DFT results

1. Cs2AuBr in Cmcm: DFT-r2SCAN theoretical density 5.002 g/cm^3, mean NN distance 3.454 Å, lattice parameter along the a axis 5.120 Å, length of lattice vector b 27.64 Å, c-axis lattice parameter 5.092 Å, average distance from the Br site to its 6 nearest neighbors 3.614 Å
2. Cu2CdSnSe2S2 in Fmm2: r2SCAN50 calculated energy band gap 3.69 eV
3. zinc-blende BeSe in F-43m, -0.5% biaxial strain in the (001) plane: DFT-r2SCAN V/N 17.1 Å³/atom
4. Ba2CaLaSb2 in P-4m2: PET-MAD-S 1.6 (machine-learned potential) (remark: without LO-TO splitting) highest phonon wavenumber at q = 0 (without LO–TO splitting) 165 cm-1